With DFT-r2SCAN, we obtain for Y3Pt3InSn2 [Amm2] a shear modulus G of 52.2 GPa, a Young's modulus of 136 GPa, a ν of 0.31, a crystal density of 10.3 g cm⁻³, a K of 116 GPa and a universal anisotropy index (5G_V/GR + KV/KR − 6) of 0.75.
With DFT-HSE06, we obtain for Ca3BO3As [P63/mmc] a calculated band gap Eg of 3.05 eV.
Calculations on Cd2SrP2 [P-3m1] with DFT-r2SCAN yield a V/N of 24.0 Å3/atom.
Calculations on CuAgAsS4 [I-4] with DFT-r2SCAN yield an Ag 4d orbital occupancy per atom of 9.7, an occupied Ag 4d band centre relative to EF of -3.37 eV, a Cu 3d orbital occupancy per atom of 9.6, an occupied Cu 3d band centre relative to EF of -2.31 eV, an As 4s orbital occupancy per atom of 1.4 and an occupied As 4s band centre relative to EF of -13.17 eV.
Calculations on AuCu4Sc [F-43m] with DFT-r2SCAN yield an interband ε2 at 0.5 eV of 143, an interband ε2 at 0.75 eV of 48, an interband ε2 at 1 eV of 12, an interband ε2 at 1.25 eV of 6.2, an interband ε2 at 1.5 eV of 9.4 and an interband ε2 at 2 eV of 19.
Calculations on Ga2ZnPt [Cmcm] with DFT-r2SCAN yield a Drude plasma frequency of 5.30 eV, a vF,rms of 8.02 ×10⁵ m/s, a ρ0λ product of 15.0 ×10⁻¹⁶ Ω m², a lowest plasma frequency ωp of 4.48 eV, a largest intraband plasma frequency of 5.75 eV and a ρ0λ along the best axis of 13.5 ×10⁻¹⁶ Ω m².
With DFT-r2SCAN, we obtain for InZn3Mg4 [P4/mmm] an average interband dielectric loss factor ε″ over the 800–2500 nm band of 48.
With DFT-r2SCAN, we obtain for AlInZr4N2 [P-6m2] a resistivity–mean free path product along the worst axis of 31.9 ×10⁻¹⁶ Ω m².
With DFT-r2SCAN, we obtain for FeGeO [Amm2] a bulk modulus B of 93 GPa.
Calculations on InRu3Ta2 [P4/mmm] with DFT-r2SCAN yield a 400–700 nm absorption cross section per volume of a sphere in water in the small-particle limit of 7.5 μm²/μm³ and a 700–1350 nm absorption cross section per volume of a sphere in water in the small-particle limit of 3.9 μm²/μm³.
With DFT-r2SCAN, we obtain for RuCoZr2 [P4/mmm] an orbital-resolved DOS at EF for Zr 4d (eV⁻¹ per Zr atom) of 0.53, an orbital-resolved DOS at EF for Co 3d (eV⁻¹ per Co atom) of 0.21 and an orbital-resolved DOS at EF for Ru 4d (eV⁻¹ per Ru atom) of 0.24.
With DFT-r2SCAN, we obtain for HfTi2Ni2Pd2As4 [Pm] a Drude plasma frequency of 0.74 eV, a vF,rms of 1.72 ×10⁵ m/s, a ρ0λ product of 167 ×10⁻¹⁶ Ω m², a lowest plasma frequency ωp of 0.54 eV, a largest intraband plasma frequency of 0.96 eV and a ρ0λ along the best axis of 106 ×10⁻¹⁶ Ω m².
Calculations on SnAu3Ba2 [Pmm2] with DFT-r2SCAN yield an interband ε2 at 3 eV of 4.9 and an interband ε2 at 5 eV of 6.6.
Calculations on Ta3Zr4 [P6/mmm] with DFT-r2SCAN yield an interband ε2 at 3 eV of 21 and an interband ε2 at 5 eV of 8.2.
Calculations on KYGeSe4 [P21] with r2SCAN+rVV10 yield a K 3p orbital occupancy per atom of 6.0, a K 3p-band center vs. VBM (occupied states) of -13.33 eV, an Y 4d orbital occupancy per atom of 1.7, a Ge 4s orbital occupancy per atom of 1.2, a Ge 4s-band center vs. VBM (occupied states) of -9.40 eV and a Ge 4p orbital occupancy per atom of 2.3.
Calculations on CoNiCuSe4 [Imma] with DFT-r2SCAN yield a Se 4p orbital occupancy per atom of 4.5 and an occupied Se 4p band centre relative to EF of -3.88 eV.
Calculations on C4H14Br4N2Sn [P21/c] with r2SCAN+rVV10 yield an elastic constant C11 of 27.1 GPa, an elastic constant C12 of 10.1 GPa, an elastic constant C13 of 4.9 GPa, an elastic constant C22 of 14.9 GPa, an elastic constant C23 of 6.7 GPa and an elastic constant C33 of 25.1 GPa.
With DFT-r2SCAN, we obtain for TlSc3(BO3)4 [R32] a calculated lowest direct bandgap of 1.69 eV and a calculated SOC-corrected band gap of 1.71 eV.
Calculations on Ra2TeSe2 [I4/mmm] with r2SCAN+rVV10 yield an E_hull of 3 meV/atom, an energy of cohesion of 4.05 eV atom⁻¹, a crystal density of 6.73 g cm⁻³ and an E_form (SOC) of -1.796 eV atom⁻¹.
Calculations on Mg3Pd2Zn7 [R-3m] with DFT-r2SCAN yield an interband ε2 at 3 eV of 11 and an interband ε2 at 5 eV of 3.3.
With DFT-r2SCAN, we obtain for GaVTi6 [Amm2] a maximum spin moment within an atomic sphere of 2.09 Bohr magnetons.
With DFT-r2SCAN, we obtain for V3HfC2As2 [P3m1] an orbital-resolved DOS at EF for Hf 5d (eV⁻¹ per Hf atom) of 0.18, an orbital-resolved DOS at EF for V 3d (eV⁻¹ per V atom) of 0.63, an orbital-resolved DOS at EF for C 2p (eV⁻¹ per C atom) of 0.054, an orbital-resolved DOS at EF for As 4s (eV⁻¹ per As atom) of 0.012 and an orbital-resolved DOS at EF for As 4p (eV⁻¹ per As atom) of 0.086.
With DFT-r2SCAN, we obtain for Ga3Na3Te2O12 [Ia-3d] a V/N of 11.8 Å3/atom.
With DFT-r2SCAN, we obtain for θ-tantalum mononitride [P-6m2] a ⟨q_Bader⟩(Ta) of 1.66 e and a ⟨q_Bader⟩(N) of -1.66 e.